According to rSCAN, trigonal MnN2O2 [P-3m1, #164] has a total magnetic moment per atom of 0.60 μ_B/atom. At the MGGAC level, rhombohedral ScNiO3 [R3c, #161] shows a total magnetic moment per atom of 0.20 μ_B/atom. According to HISS, orthorhombic Ru2PtAl3 [Cmmm, #65] has a calculated bandgap energy of 0.00 eV. According to DFT-HSE06, Mg3ZnSTeSe2 [Amm2] (on the lattice of Cd3ZnSTeSe2) has a calculated smallest direct gap of 1.730 eV. According to DFT (LDA), trigonal VSn2S5Se [P3m1, #156] has a density of electronic states g(E) within roughly 0.2 eV on either side of the Fermi level of 0.249 states/eV per atom, a spin polarisation near the Fermi level of 88.37 % and a maximum atom-resolved spin moment of 1.084 μB. According to DFT-r2SCAN, orthorhombic CsRbNiF5 [Imm2, #44] has a calculated bandgap energy of 1.54 eV. At the RPA@r2SCAN level, La2MoO6 [I-42m] (remark: doubtful: it includes the strain energy of another functional's geometry) shows a formation enthalpy of -2.95 eV atom⁻¹. At the PET-OMat-S+D3(BJ) (machine-learned potential) level, monoclinic CBr3F3Ge [C2/m, #12] shows a V/N of 24.8 Å³ per atom. According to DFT-PBEsol, tetragonal MoRu3Si2 [P4/mmm, #123] has a V/N of 13.0 Å³ per atom. According to DFT-HSE06, tetragonal ordered W1.5Mo1.5Pt [P-4m2, #115] (+2.4% biaxial strain in the (001) plane) has a calculated bandgap energy of 0.00 eV. According to DFT-HSE06, trigonal MnIr3Al2 [P-3m1, #164] (at 20 GPa) has a calculated bandgap energy of 0.00 eV. At the DFT-PBEsol level, Ni7AgIn4 [Imm2] (at 5 GPa) shows a density of electronic states g(E) within roughly 0.4 eV on either side of the Fermi level of 0.669 states/eV per atom. According to DFT-PBEsol, rhombohedral KZn2BO3F2 [R32, #155] (remark: doubtful) has a V/N of 16.0 Å³ per atom. According to BEEF-vdW, AuInSn4 [I-4m2] (on the lattice of AuAgSn4) has a density of electronic states g(E) within roughly 0.2 eV on either side of the Fermi level of 0.555 states/eV per atom. At the PET-OMAD-S (machine-learned potential) level, Al5InNP3As2 [Pm] shows a V/N of 20.0 Å³ per atom. At the DFT-PBEsol level, trigonal Mn2Ga3 [P-3m1, #164] (spins alternating (11-20) planes) shows a density ρ of 7.279 g cm⁻³ and a mean NN distance of 2.429 Å. At the DFT-r2SCAN level, AgMnI4 [C2] (remark: not the ground state) shows a total magnetic moment per atom of 0.00 μ_B/atom. According to DFT-PBEsol, orthorhombic Ca4TiSiO8 [Cmmm, #65] has a formation enthalpy of -3.15 eV atom⁻¹. At the PET-OMat-S (machine-learned potential) level, orthorhombic MnO2 [Pnnm, #58] (+0.5% biaxial strain in the (001) plane) shows an E(ε) − E(0) of 0.501 meV atom⁻¹ and a mean in-plane normal stress in the tension-positive convention of 1.623 GPa. According to MACE-MPA-0 (machine-learned potential), MnCr2SiSe6 [R3] has an elastic constant C44 of 36.32 GPa, a Poisson's ratio (Hill) of 0.273, an isotropic aggregate V_P of 4.497 km/s, a polycrystalline transverse sound velocity of 2.514 km/s and a θ_D from the mean sound velocity of 305.0 K. At the DFT-HSE06 level, rhombohedral Cd2Zn2STe3 [R3m, #160] shows a V/N of 29.7 Å³ per atom. According to DFT-PBEsol, U2CoS5 [C2/c] (+4.5% biaxial strain in the (001) plane) has a total magnetic moment per atom of 0.62 μ_B/atom. According to DFT-PBEsol, orthorhombic Na3PuO4 [Fmmm, #69] (+2.4% biaxial strain in the (001) plane) has a total magnetic moment per atom of 0.38 μ_B/atom. At the DFT-r2SCAN level, monoclinic Ag2Te2Se [C2/m, #12] (-1.5% biaxial strain in the (001) plane) shows a largest Te–ligand distance in the first coordination shell of 2.880 Å and a perpendicular strain ε_⊥ along the (001) normal of 1.718 %. According to PET-MAD-S 1.6 (machine-learned potential), orthorhombic Y6Ir3CoNi2Zn3 [Imm2, #44] (-2.25% uniaxial strain along [001]) has a V/N of 18.9 Å³ per atom. According to DFT-PBEsol, Cs2Ag2ZrSe4 [C2] has a relative energy vs. the C222 ordering with 100% heteroatomic pairs of 126.4 meV atom⁻¹. At the DFT-r2SCAN level, tetragonal Pt3AuPd2Cu6 [I4mm, #107] (-1.5% biaxial strain in the (100) plane) shows a V/N of 13.4 Å³ per atom. According to DFT-PBEsol, Ga2Al5As4Sb3 [R3m] has a formation enthalpy of -0.25 eV atom⁻¹. At the DFT-r2SCAN level, InAl3Sb3As [P3m1] (remark: doubtful: the gap is so narrow that the bands may be crossed or inverted) shows a calculated smallest direct gap of 0.131 eV. At the DFT-PBEsol level, HgZn3Se3Te [R3m] shows a density ρ of 6.244 g cm⁻³, a mean NN distance of 2.478 Å, a lattice parameter along the a axis of 4.149 Å, a unit-cell parameter c of 40.73 Å and an average distance from the Hg site to its 4 nearest neighbors of 2.662 Å. At the evGW0@PBEsol level, monoclinic C8H4N2O2 [P2_1/c, #14] shows a calculated smallest direct gap of 5.841 eV. At the DFT-HSE06 level, Al6Si5 [R-3c] (at 20 GPa) shows a calculated bandgap energy of 0.67 eV.